First-principles data

We ran HSE06 hybrid DFT on SrGe4O9 (P321) and found that its computed electronic band gap is 5.22 eV.
When Bi$_2$O$_{13}$V$_4$ (Cmc2$_1$) is calculated with HSE06 hybrid DFT, the computed electronic band gap is 2.36 eV.
When YPS4 (I41/acd) is calculated with r2SCAN+rVV10, the computed electronic band gap is 2.56 eV.
We ran evGW0 on O$_2$S (Aea2) and found that its computed electronic band gap is 6.88 eV.